Crystal, System, Functional, Remark, (0/-1) charge transition level above the a-HfO2 VBM [eV], "Separation between the amorphous HfO2 conduction-band edge and the 0/-1 trap level, E_C − E_t [eV]", (0/-1) charge transition level above the a-SiO2 VBM [eV], "Separation between the amorphous SiO2 conduction-band edge and the 0/-1 trap level, E_C − E_t [eV]"
H_i point defect near the interface of a-HfO2 on a-SiO2, "d = 3.8 Å from interface 1 into a-HfO2, bonding: 1 O (q = +1), 3 Hf (q = -1)", HSE06 hybrid DFT, one site in one model; a metastable level; this method missed its lab check, 1.85, 3.70, 2.62, 4.85